monoclinic HfO2, iron interstitial defect (Fe(i)), charge +2, 2 unpaired electrons, no free-carrier scattering, averaged over directions
functional: PBEsol (partly with r²SCAN force constants) + T-matrix and Boltzmann transport
remark: the same calculation in r2SCAN missed its lab check on dopants that give free carriers; the defect's scattering is probably a little low; leaves out scattering by the defect's spin or reorientation; the host's anharmonic force constants fit less well than usual; sensitive to a small gap between the defect's levels
n_defect for a 10% reduction in κ_L at room temperature: 4.9e+19 per cm³
n_defect for a 50% reduction in κ_L at room temperature: 7.6e+20 per cm³

monoclinic Ga2O3, cadmium-for-gallium substitution (CdGa), octahedral Ga site, charge -1, no free-carrier scattering, averaged over directions
functional: PBEsol (partly with r²SCAN force constants) + T-matrix and Boltzmann transport
remark: the same calculation in r2SCAN missed its lab check on dopants that give free carriers; the defect's scattering is probably a little low
n_defect for a 10% reduction in κ_L at room temperature: 4.4e+19 per cm³
n_defect for a 50% reduction in κ_L at room temperature: 9.2e+20 per cm³

ZnSe, carbon-for-zinc substitution (CZn), neutral
functional: HSE06 (partly with r²SCAN force constants) + T-matrix and Boltzmann transport
remark: the same calculation in r2SCAN missed its lab check; from a small supercell, whose images affect the defect strongly
n_defect for a 10% reduction in κ_L at room temperature: 5e+18 per cm³
n_defect for a 50% reduction in κ_L at room temperature: 9.5e+19 per cm³

InN, tantalum-for-indium substitution (TaIn), charge +2, no free-carrier scattering, averaged over directions
functional: r²SCAN + T-matrix and Boltzmann transport
remark: this method missed its lab check on dopants that give free carriers; the defect's scattering is probably a little low
n_defect for a 10% reduction in κ_L at room temperature: 1.2e+19 per cm³
n_defect for a 50% reduction in κ_L at room temperature: 1.7e+20 per cm³

ZnInGaO4 [R3m, No. 160], silver-for-zinc substitution (AgZn), ordered model, charge +1, no free-carrier scattering, averaged over directions
functional: r²SCAN + T-matrix and Boltzmann transport
remark: this method missed its lab check on dopants that give free carriers; the defect's scattering is probably a little low; the real, disordered material conducts heat much less well
n_defect for a 10% reduction in κ_L at room temperature: 2.3e+19 per cm³
n_defect for a 50% reduction in κ_L at room temperature: 6.7e+20 per cm³

wurtzite AlN [P63mc], interstitial Cr, charge +3, 3 unpaired electrons, no free-carrier scattering, averaged over directions
functional: HSE06 (partly with r²SCAN force constants) + T-matrix and Boltzmann transport
remark: the same calculation in r2SCAN missed its lab check on dopants that give free carriers; the defect's scattering is probably a little low; leaves out scattering by the defect's spin or reorientation
n_defect for a 10% reduction in κ_L at room temperature: 4.6e+18 per cm³
n_defect for a 50% reduction in κ_L at room temperature: 6.2e+19 per cm³